[PBEsol+DMFT] Fe2Pd8Sb (C2/m, No. 12): largest persistent d-electron local moment in the paramagnet = 2.957 μ_B, maximum short-time (τ = 0) d-shell moment = 3.064 μ_B
[LDA] antifluorite Li2S, neutral Vac_Li center, 48-atom supercell, S-rich conditions (remark: doubtful: it includes the strain energy of another functional's geometry): E_f = 1.32 eV
[r2SCAN+D4] Ga6PSb3As2 (C2, No. 5) (remark: doubtful: it includes the strain energy of another functional's geometry): enthalpy of mixing ΔH_mix from the C2 end members Ga6PAs5 and Ga6PSb5 = 33.77 meV per atom
[MGGAC] CsGaBiH (11-20) surface (P3m1, No. 156), 9.1 Å thick: calculated lowest direct band-gap energy E_dir = 1.671 eV
[r2SCAN] Ba2Pd4As3Bi (C222), Ag substituting for Pd (site 2 of 3), 1 in 12: unit-cell parameter a = 6.524 Å, lattice parameter b = 6.525 Å, c-axis lattice parameter = 10.60 Å, mean dopant-site bond length (CN = 4) = 2.729 Å, volumetric strain based on volume per atom = 0.872 %
[LDA] Zr4Se3Te5 (Pm, No. 6) (remark: doubtful: it includes the strain energy of another functional's geometry): formation energy per atom = -1.09 eV atom⁻¹
[OFR2] Ti3Pt2NiAl3 (P-62m, No. 189): volume per atom = 14.9 Å³/atom
[mBEEF] HfNiSi2 (P2_1/m, No. 11): density of states N(E) averaged over approximately E_F ± 0.4 eV = 0.230 states/eV per atom
[PBEsol] Cs2ZrCl4Br2 (C2/m), (110) surface, 12.7 Å film: E_surf = 0.10 J/m^2
[r2SCAN] Zr3Ta2WC6 (P1), neutral Zr vacancy (site 2 of 3), 36-atom cell: density of states N(E) averaged over approximately E_F ± 0.4 eV = 0.244 states/eV per atom
[HISS] Rh2Ga5 (C2/c), (001) surface, 10.7 Å film: work function φ = 4.21 eV
[PBEsol] TiMnCoGe (F-43m): calculated HOMO-LUMO gap = 0.070 eV
[r2SCAN] MnFe2Ni2 (P4/mmm): density of states N(E) averaged over approximately E_F ± 0.2 eV = 0.624 states/eV per atom, spin polarization around the Fermi energy = -52.33 %, maximum atom-resolved spin moment = 3.680 μ_B
[HSE03] Nb5Si3 (Fmmm, No. 69), Pb_Nb center (4-fold site), substitution level 1/20: density of states N(E) averaged over approximately E_F ± 0.4 eV = 0.379 states/eV per atom
[r2SCAN] SrZnSbF (P4/nmm), neutral Sb vacancy, 32-atom cell: mean radial displacement of the defect's first coordination shell (positive outward) = -0.323 Å, maximum displacement of a host atom from its unrelaxed position = 0.323 Å
[PBEsol] CsBiSTe (11-20) surface (R3m, No. 160), 13.0 Å thick: IP = 4.10 eV